{"formula": "Ca2MnPuO6", "sg": "R-3", "xc": "r2SCAN+U shifted to the HSE06 gap", "n(E ⊥ c) at 589 nm": 3.25, "refractive index for 589 nm light polarised parallel to the c-axis": 3.07}
{"formula": "CsNpSiS4", "sg": "P-1, #2", "xc": "r2SCAN+rVV10 shifted to the HSE06 gap", "principal refractive index at 589 nm (axis inclined 47° to c)": 2.16, "index of refraction at 37° to the b-axis for a wavelength of 589 nm": 2.21, "589 nm refractive index along an indicatrix axis inclined at 15° to a": 2.28}
{"formula": "Mg2Mn3O8", "sg": "Pmn21, #31", "xc": "r2SCAN+U shifted to the HSE06 gap", "refractive index at 589 nm for light polarized along a": 2.41, "index of refraction along b at a wavelength of 589 nm": 2.41, "refractive index for 589 nm light polarised parallel to the c-axis": 2.18}
{"formula": "K2CeBiS4", "sg": "P2/m, #10", "xc": "r2SCAN+rVV10 shifted to the HSE06 gap", "index of refraction at 589 nm for light polarized perpendicular to the ab-plane": 2.17, "refractive index at 589 nm for light polarized along a": 2.33, "index of refraction along b at a wavelength of 589 nm": 2.36}
{"formula": "NaCuAlF6", "sg": "P-31c, #163", "xc": "r2SCAN shifted to the HSE06 gap", "n(E ⊥ c) at 589 nm": 1.40, "refractive index for 589 nm light polarised parallel to the c-axis": 1.37}
{"formula": "Pb2CdO2ICl", "sg": "Cm", "xc": "r2SCAN+rVV10 shifted to the HSE06 gap", "principal refractive index at 589 nm (axis inclined 49° to c)": 2.31, "index of refraction along b at a wavelength of 589 nm": 2.40, "589 nm refractive index along an indicatrix axis inclined at 16° to a": 2.44}
{"formula": "LaYV2O8", "sg": "I-4m2, #119", "xc": "r2SCAN shifted to the HSE06 gap", "n(E ⊥ c) at 589 nm": 2.01, "refractive index for 589 nm light polarised parallel to the c-axis": 2.18}
{"formula": "LiCe2Ag3S6", "sg": "C2/m, #12", "xc": "r2SCAN shifted to the HSE06 gap", "principal refractive index at 589 nm (axis inclined 16° to c)": 3.01, "index of refraction along b at a wavelength of 589 nm": 3.38, "589 nm refractive index along an indicatrix axis inclined at 25° to a": 3.63}
{"formula": "GaTaO4", "sg": "I41md, #109", "xc": "r2SCAN shifted to the HSE06 gap", "n(E ⊥ c) at 589 nm": 2.11, "refractive index for 589 nm light polarised parallel to the c-axis": 2.21}
{"formula": "Ba3MgPtO6", "sg": "R-3c, #167", "xc": "r2SCAN shifted to the HSE06 gap", "n(E ⊥ c) at 589 nm": 2.11, "refractive index for 589 nm light polarised parallel to the c-axis": 2.17}
{"formula": "ZnTiO3", "sg": "Cmc21, #36", "xc": "r2SCAN shifted to the HSE06 gap", "refractive index at 589 nm for light polarized along a": 2.34, "index of refraction along b at a wavelength of 589 nm": 2.28, "refractive index for 589 nm light polarised parallel to the c-axis": 2.28}
{"formula": "BiSAt", "sg": "P21/m, #11", "xc": "r2SCAN+rVV10 shifted to the HSE06 gap", "principal refractive index at 589 nm (axis inclined 37° to c)": 3.31, "589 nm refractive index along an indicatrix axis inclined at 31° to a": 3.72, "index of refraction along b at a wavelength of 589 nm": 4.06}